{"formula": "thermal ALD of TiAl on Al-terminated γ-TiAl(110) from Ti(N(CH3)2)4, then Al(CH3)3", "case": "doses: 10 Pa for 2 s then 100 Pa for 10 s, with 5 s purges", "xc": "a mean-field microkinetic model on optB88-vdW//rev-vdW-DF2 (worse than guessing on published processes)", "remark": "this model missed its lab check; the model has no sink for the precursor's carbon, so any that stays limits growth; saturation is unsure, as dense layers rebuild the surface; no growth of TiAl, with solid TiC favoured; that may be false, as this functional puts deposition too far uphill; not yet steady", "net Al growth per cycle (200 °C) [atoms/nm²]": 0.0067, "net Ti growth per cycle (200 °C) [atoms/nm²]": 0.00, "net Al growth per cycle (300 °C) [atoms/nm²]": 0.017, "net Ti growth per cycle (300 °C) [atoms/nm²]": 0.00}
{"formula": "m-HfO₂(1̄11) surface with mixed hydroxylation, 2.3 bridging and 2.3 terminal OH per nm²", "case": "reaction O-H* + HfI4 → O-HfI3* + HI (first ligand exchange), lateral cell area of 1.31 nm²", "xc": "transition-state theory on RPBE//r²SCAN+rVV10", "remark": "r2SCAN+rVV10 missed its lab check on barriers; a higher saddle may lie on the way; a lower path may exist; other bonds change too; the products lie above the transition state", "log10 of the rate constant of crossing the barrier in s⁻¹ (from the adsorbed state, 100 °C)": 8.0}
{"formula": "gaseous TeI⁻", "case": "singlet, anion of: tellurium monoiodide", "xc": "ωB97X-D3(BJ)", "Hirshfeld charge on the Te atom [e]": -0.65, "Hirshfeld charge on the I atom [e]": -0.35}
{"formula": "P on Mo's site in free-standing monolayer 2H-MoTe2", "xc": "HSE", "remark": "such sites, shapes and spins missed their lab check", "Bader charge of the P atom (charge -1) [e]": -0.27, "distance from the P atom to its nearest neighbour, Te (charge -2) [Å]": 2.62, "Bader charge of the P atom (charge -2) [e]": -0.20}
{"formula": "N vacancy near the interface of pseudomorphic Al₀.₅Ga₀.₅N on GaN(0001)", "case": "GaN (0001) Ga-face against Al₀.₅Ga₀.₅N, interface 1, 1.0 Å into Al₀.₅Ga₀.₅N, site bonded to 1 Al + 3 Ga", "xc": "TASK", "remark": "one site in one model; the same calculation in HSE06 missed its lab check", "effective correlation energy U (charge +2) [eV]": -0.17, "effective correlation energy U (charge +1) [eV]": 2.91, "effective correlation energy U (charge 0) [eV]": 0.15}
{"formula": "gaseous Al(O2CH)2", "case": "name: bis(formato)aluminium", "xc": "r²SCAN-D4//ωB97X-D3(BJ)", "remark": "not checked against measurements", "vertical ionization energy [eV]": 7.75, "adiabatic ionization energy [eV]": 6.24, "vertical electron affinity [eV]": 0.46, "adiabatic electron affinity (the anion is rearranged) [eV]": 1.30, "anion vertical detachment energy (the anion is rearranged) [eV]": 3.00}
{"formula": "gas-phase addition of BH₃ to MoO₂I₂ to form MoH(O)(BH₂O)I₂", "xc": "transition-state theory with Eckart tunneling on ωB97M-V//ωB97X-D3(BJ)", "remark": "not checked against measurements; in ωB97M-V at 300 °C it's limited by collisions, so only an upper bound; one step's saddle wasn't found in DFT; overstated, as the saddle lies below the reactants; may be far slower at low pressure", "log10 of the rate constant in cm³ molecule⁻¹ s⁻¹ (100 °C, high-pressure limit)": -9.2, "log10 of the rate constant in cm³ molecule⁻¹ s⁻¹ (200 °C, high-pressure limit)": -9.2, "log10 of the rate constant in cm³ molecule⁻¹ s⁻¹ (300 °C, high-pressure limit)": -9.1, "log10 of the rate constant in cm³ molecule⁻¹ s⁻¹ (400 °C, high-pressure limit)": -9.1}
{"formula": "interstitial F at the coincidence interface of RuAl(110) with Ta-terminated WC-type TaN(0001)", "case": "one solute atom per 1.51 nm², matched at 6:10 surface cells, rotated by 24.7°, TaN strained by 1.6% and -0.5%", "xc": "GGA-PBEsol", "remark": "not checked against measurements; an idealized interface, with no sites tried inside the TaN", "segregation energy from an interstitial site in bulk RuAl (negative if bound) (most stable site) [eV]": -2.06}
{"formula": "methylated amorphous SiO2 (a model of SiOCH), with 2.8 Si-CH3 and 1.4 OH per nm²", "case": "tricarbonyl(1,3-cyclohexadiene)ruthenium adsorbed, 1.45 nm² cell", "xc": "transition-state theory on rev-vdW-DF2//r²SCAN+rVV10", "remark": "not checked against measurements; one patch of a glass that a learned potential made; the slab may have a lower form", "log10 of the rate constant of molecular desorption in s⁻¹ (150 °C)": 12.5}
{"formula": "TiN(100) slab, N/Ti-terminated, with adsorbed atomic F", "xc": "r²SCAN+rVV10//rev-vdW-DF2", "remark": "the same calculation in rev-vdW-DF2 missed its lab check", "adsorption energy (negative if bound) [eV]": -5.54, "formation energy (against HF(g) and H2(g)) [eV]": -1.87}
{"formula": "α-Fe₂O₃ (011̄2), clean surface", "case": "A = 1.35 nm² per surface cell", "xc": "HSE06-D3(BJ)//r²SCAN+rVV10", "highest occupied level of the slab (relative to vacuum) [eV]": -6.78, "lowest unoccupied level of the slab (relative to vacuum) [eV]": -3.55}
{"formula": "amorphous In-Ga oxide (In:Ga = 1:2)", "case": "O atom (bonded to 1 In and 2 Ga; 3.09 Å from the defect) at an O vacancy (charge 0; the missing O was bonded to 2 In and 2 Ga; nearest metals Ga at 1.5 Å, In at 1.9 Å, In at 2.3 Å, Ga at 2.5 Å and Ga at 3.4 Å)", "xc": "LAK on r²SCAN geometries", "remark": "such values missed their lab check; a learned potential made the glass", "quadrupole coupling C_Q of ¹⁷O [MHz]": 4.21}